Compound  System  Functional  ¹⁴N Fermi contact hyperfine constant [MHz]  ¹⁴N dipolar HFCC A_dip (A∥ = A_iso + 2A_dip) [MHz]  Quadrupolar coupling constant CQ for nitrogen-14 [MHz]  net spin within the atom's Voronoi cell [electrons]
aluminium nitride  complex formed by a missing Al atom and S at the N position, charge -1, spin 1/2, about C1 symmetry, nucleus: N with 3 Al at 1.87 to 1.89 Å, with the most spin  DD-PBE0 on HSE06 geometries  29.9  37.6  5.40  0.821